Calculated properties

We ran harmonic transition-state theory on RPBE//rev-vdW-DF2 on the reaction of Co(tmeda)Cl₂* with Al(CH₃)₂Cl* to form Co(tmeda)Cl* and Al(CH₃)₂Cl₂* on Al/Co-terminated CoAl(110) (tmeda: tetramethylethylenediamine) (remark: a bond is so stretched that an adsorbate may be little more than its pieces; a pose with a barely broken bond is lower; may include the slab's own magnetism; close to its periodic image, so may depend on the cell's size; only an estimate, as no saddle converged; further bonds break past the saddle) and found that its log10 of the backward rate constant in s⁻¹ (300 °C, per site at unit coverages) is -6.0.